First-principles data

## Sn2O3 [C2/m], +1% biaxial strain in the (001) plane
HSE06+D3(BJ) results
volume: 15.4 Å³ per atom

## tetragonal CaAuCuSi2 [No. 119]
r2SCAN meta-GGA results
volume: 17.4 Å³ per atom

## tetragonal KAg2SbSe4 [No. 121], +0.5% biaxial strain in the (100) plane
optB88-vdW results
density of states within about 0.2 eV of the Fermi level: 0.019 states/eV per atom

## tetragonal ScTaO4 [No. 119], -0.75% uniaxial strain along [001]
HSE06 hybrid DFT results
theoretical band gap: 3.70 eV

## InB3N4 [P-43m]
GGA-PBEsol results
long-wavelength refractive index (mean over directions): 2.380
birefringence (extraordinary less ordinary index): 0.000

## CaPd2P4 [I4/mmm]
PBEsol+DMFT results
largest lasting moment of a d shell in the paramagnet: 0.018 μB
largest instantaneous moment of a d shell: 0.714 μB
mass enhancement of the quasiparticles: 1.014

## rhombohedral BeZn3S4 [No. 160]
HSE06 hybrid DFT results
theoretical band gap: 3.83 eV

## tetragonal RuRhGa2 [No. 123]
r2SCAN meta-GGA results
density of states within about 0.2 eV of the Fermi level: 0.296 states/eV per atom
mean Fermi velocity: 7.191 10⁵ m/s
Drude plasma energy (mean over directions): 5.818 eV
Drude plasma energy (in the basal plane): 5.885 eV
Drude plasma energy (along c): 5.681 eV
resistivity times mean free path, ρλ (mean over directions): 11.85 10⁻¹⁶ Ω m²

## Cr3S2 [I4/mmm]
BEEF-vdW results
density of states within about 0.2 eV of the Fermi level: 1.260 states/eV per atom

## Ba3FeBi2O9 [P-3m1], at 6 GPa
GGA-PBEsol results
net moment: 0.23 μB per atom

## TiTa2Ru [Immm]
SOGGA results
energy of formation: -0.32 eV per atom

## hexagonal Y2ScGa6 [No. 191]
PET-OMAD-S (machine-learned potential) results
lowest optical phonon at the zone centre (negative if imaginary): -40.28 cm⁻¹

## cubic KTl3Br4 [No. 221]
TASK results
mean electron mass: 0.37 electron masses

## Ba2SrLu4O9 [R3]
PBEsol+D3(BJ) results
energy of mixing from Ba3Lu4O9 and Sr3Lu4O9 in the R3 structure: -11.32 meV/atom

## cubic Pd3PtAl8 [No. 221]
EAM (force field) results
highest zone-centre vibration of the computed cell: 275.4 cm⁻¹
energy of mixing from PdAl2 and PtAl2 in the Fm-3m structure: 12.51 meV/atom

## monoclinic AgIn2Ga3S4Se4 [No. 3]
BLYP results
remark: doubtful: the gap is so narrow that the bands may be crossed or inverted
theoretical band gap: 0.11 eV

## hexagonal CrRh3 [No. 194]
DFT-LDA results
net moment: 0.06 μB per atom

## rhombohedral AlPbP [No. 160]
revTPSS results
remark: doubtful: it includes the strain energy of another functional's geometry
energy of formation: -0.15 eV per atom

## Li4HgN2 [R-3m]
SevenNet-0 (machine-learned potential) results
lowest optical phonon at the zone centre (negative if imaginary): 160.7 cm⁻¹

## monoclinic Zn2Pb2AsP2Sb [No. 5]
GGA-PBEsol results
lowest optical phonon at the zone centre (negative if imaginary): 46.07 cm⁻¹

## Mn2CoGe [F-43m], +4.5% shear strain between [110] and [001]
r2SCAN meta-GGA results
remark: doubtful: the run may have ended in a false, metastable or unconverged electronic or spin state
density of states within about 0.2 eV of the Fermi level: 0.448 states/eV per atom
mean Fermi velocity: 4.347 10⁵ m/s
spin polarisation near the Fermi level: -16.52 %
largest spin moment on one atom: 3.815 μB
energy relative to the unstrained cell: 6.106 meV/atom
shear stress: 3.240 GPa

## monoclinic Tl2PdHgCl6 [No. 12], +1.5% shear strain between [001] and [010]
r2SCAN+rVV10 results
theoretical band gap: 1.61 eV

## orthorhombic CaLaSi2 [No. 26]
MACE-MPA-0 (machine-learned potential) results
bulk modulus: 63 GPa

## IrPdCuAl [F-43m], +1% uniaxial strain along [110], other dimensions held
MACE-MPA-0 (machine-learned potential) results
remark: without LO-TO splitting
top optical phonon: 256 cm⁻¹